First-principles data

| Formula | Symmetry | System | Method | Remark | Result |
|---|---|---|---|---|---|
| monoclinic hafnium oxide | P2_1/c | Mo_i, charge +2, spin 1, about Ci symmetry, nucleus: Hf with 7 O at 2.03 to 2.23 Å, 3.83 Å from the atom with the most spin, mean of 2 alike | PBEsol on HSE06 geometries | the ground state is unsure | local spin population from Voronoi analysis 0.007 electrons |
| Si (silicon) | - | F_i–Zn_Si center, charge 0, spin 1/2, about Cs symmetry, nucleus: F with 1 Si at 1.65 Å and 1 Zn at 2.07 Å, part of the defect, 2.89 Å from the atom with the most spin | HSE | - | local spin population from Voronoi analysis 0.020 electrons; N_s↑ − N_s↓ in the atom's PAW sphere 0.001 electrons; integrated p spin density inside the atomic PAW sphere 0.006 electrons |
| sapphire (alumina) | - | V_Al–Cl_O center, charge -1, spin 1/2, about C1 symmetry, nucleus: Al with 6 O at 1.82 to 1.99 Å, 1.93 Å from the atom with the most spin | PBEsol on HSE06 geometries | - | local spin population from Voronoi analysis -0.003 electrons |
| zinc-blende SiGe | - | H_i–B_Ge center, an ordered alloy, charge -1, spin 1/2, about C3v symmetry, nucleus: Si with 4 Ge at 2.40 to 2.41 Å, 6.79 Å from the atom with the most spin, mean of 3 alike | DD-PBE0 on HSE06 geometries | this charge is never the stable one; probably depends on the cell's size | local spin population from Voronoi analysis 0.002 electrons |
| c-indium oxide | - | N_O–Ge_In center, charge +1, spin 1/2, on the In site with 6 O at a mean 2.18 Å, about C1 symmetry, nucleus: In with 6 O at 2.12 to 2.29 Å, 4.06 Å from the atom with the most spin | HSE | this charge is never the stable one | local spin population from Voronoi analysis -0.001 electrons |
| diamond (carbon) | - | Cl_C, charge +1, spin 1, about C2v symmetry, nucleus: Cl with 4 C at 1.69 to 2.03 Å, part of the defect, 2.03 Å from the atom with the most spin | r2SCAN on HSE06 geometries | - | local spin population from Voronoi analysis 0.289 electrons |
| zinc-blende InP | F-43m | vacancy of In, charge -1, spin 1, about C2v symmetry, nucleus: In with 4 P at 2.56 Å, 4.8 Å from the atom with the most spin, mean of 6 alike | DD-PBE0 on HSE06 geometries | a lower, rearranged state exists; the ground state is unsure | local spin population from Voronoi analysis -0.001 electrons |
| 4H-silicon carbide | - | O_i–B_Si center, 4H polytype, charge 0, spin 1/2, on the hexagonal site of Si, about C1 symmetry, nucleus: Si with 4 C at 1.87 to 1.89 Å, 4.52 Å from the atom with the most spin | r2SCAN on HSE06 geometries | - | local spin population from Voronoi analysis 0.009 electrons |
| beta-Si3N4 | P63/m | N on Si's site, charge 0, spin 1/2, about C1 symmetry, nucleus: Si with 4 N at 1.71 to 1.85 Å, 2.99 Å from the atom with the most spin | r2SCAN on HSE06 geometries | - | local spin population from Voronoi analysis 0.011 electrons |
| alpha-quartz silica | - | C_i, charge +1, spin 1/2, about C1 symmetry, nucleus: Si with 3 O at 1.58 Å and 1 C at 1.97 Å, 2.69 Å from the atom with the most spin | HSE | a lower, rearranged state exists | local spin population from Voronoi analysis 0.096 electrons; N_s↑ − N_s↓ in the atom's PAW sphere 0.019 electrons; integrated p spin density inside the atomic PAW sphere 0.043 electrons; d-orbital spin population in the atom's PAW sphere 0.018 electrons |
| sinoite (disilicon dinitride oxide) | - | P_Si, charge -2, spin 1/2, about C1 symmetry, nucleus: Si with 1 O at 1.62 Å and 3 N at 1.72 to 1.74 Å, 2.74 Å from the atom with the most spin | DD-PBE0 on HSE06 geometries | this charge is never the stable one | local spin population from Voronoi analysis 0.006 electrons |
| diamond-cubic Ge | Fd-3m | vacancy of Ge next to a vacancy of Ge, at the measured lattice, charge -3, spin 1/2, about C1 symmetry, nucleus: Ge with 3 Ge at 2.49 to 2.53 Å, 4.28 Å from the atom with the most spin | HSE | probably depends on the cell's size; sensitive to the k-mesh | local spin population from Voronoi analysis -0.037 electrons; N_s↑ − N_s↓ in the atom's PAW sphere -0.011 electrons; integrated p spin density inside the atomic PAW sphere -0.013 electrons |
| wurtzite GaN | P63mc | interstitial Ni, charge +2, spin 1, about C3v symmetry, nucleus: Ni with 6 N at 2.08 to 2.33 Å and 6 Ga at 2.29 to 2.63 Å, part of the defect and with the most spin | HSE | - | local spin population from Voronoi analysis 1.524 electrons; N_s↑ − N_s↓ in the atom's PAW sphere 0.001 electrons; integrated p spin density inside the atomic PAW sphere 0.001 electrons; d-orbital spin population in the atom's PAW sphere 1.512 electrons |
| HfSiO4 (hafnium silicate) | I4_1/amd | F_O, charge 0, spin 1/2, about Cs symmetry, nucleus: Si with 4 O at 1.64 to 1.66 Å and 1 Si at 2.66 Å, 2.66 Å from the atom with the most spin | r2SCAN on HSE06 geometries | this charge is never the stable one | local spin population from Voronoi analysis 0.095 electrons |
| GaAs (gallium arsenide) | - | H_i–V_Ga center, charge -1, spin 1/2, about Cs symmetry, nucleus: As with 4 Ga at 2.45 to 2.47 Å, 4.14 Å from the atom with the most spin, mean of 2 alike | DD-PBE0 on HSE06 geometries | probably depends on the cell's size | local spin population from Voronoi analysis 0.025 electrons |
| rutile tin dioxide | P4_2/mnm | Fe_Sn, charge +1, spin 3/2, about D2h symmetry, nucleus: Sn with 6 O at 2.05 to 2.12 Å, 3.69 Å from the atom with the most spin, mean of 4 alike | PBEsol on HSE06 geometries | the ground state is unsure | local spin population from Voronoi analysis 0.000 electrons |